{"formula": "ScV2B6 (10-10)", "sg": "P6/mmm", "case": "13.6 Å thin film", "xc": "r2SCAN+D3(BJ)-ATM", "surface energy [J/m²]": 4.3}
{"formula": "Pt2Ag3", "sg": "I4/mmm", "case": "(101) surface, 8.3 Å film", "xc": "DFT (r2SCAN)", "surface energy [J/m²]": 1.3}
{"formula": "ScRu2P2 (100)", "sg": "I4/mmm", "case": "4.0 Å thin film", "xc": "PET-OMat-S (machine-learned potential)", "surface energy [J/m²]": 1.8}
{"formula": "In3AsS2 (010)", "sg": "Immm", "case": "11.1 Å thin film", "xc": "PET-MAD-S 1.6 (machine-learned potential)", "surface energy [J/m²]": 0.3}
{"formula": "VAu (100)", "sg": "P21/m", "case": "8.2 Å thin film", "xc": "HISS", "remark": "doubtful: it includes the strain energy of another functional's geometry", "surface energy [J/m²]": 1.4}
{"formula": "BaMg2AuZn (100)", "sg": "I4mm", "case": "4.5 Å thin film", "xc": "hybrid DFT (HSE06)", "remark": "doubtful: it includes the strain energy of another functional's geometry", "surface energy [J/m²]": 0.7}
{"formula": "Ti3Ru3Ni2Al2 (010)", "sg": "Amm2", "case": "6.2 Å thin film", "xc": "PET-OMat-S (machine-learned potential)", "surface energy [J/m²]": 2.1}
{"formula": "Sr2PdAuIn4 (010)", "sg": "Amm2", "case": "11.4 Å thin film", "xc": "MACE-MPA-0 (machine-learned potential)", "surface energy [J/m²]": 0.7}
{"formula": "V4AuSiC2 (11-20)", "sg": "P-6m2", "case": "5.8 Å thin film", "xc": "hybrid DFT (HSE06)", "remark": "doubtful: it includes the strain energy of another functional's geometry", "surface energy [J/m²]": 2.7}
{"formula": "CaPtGe (10-10)", "sg": "P-62m", "case": "18.2 Å thin film", "xc": "rev-vdW-DF2", "remark": "doubtful: it includes the strain energy of another functional's geometry", "surface energy [J/m²]": 1.1}
{"formula": "Nb2CoNi3", "sg": "P63/mmc", "case": "(10-10) surface, 8.2 Å film", "xc": "SevenNet-l3i5 (machine-learned potential)", "surface energy [J/m²]": 1.7}
{"formula": "Au8Ag", "sg": "I4/mmm", "case": "(110) surface, 12.2 Å film", "xc": "WC", "remark": "doubtful: it includes the strain energy of another functional's geometry", "surface energy [J/m²]": 1.2}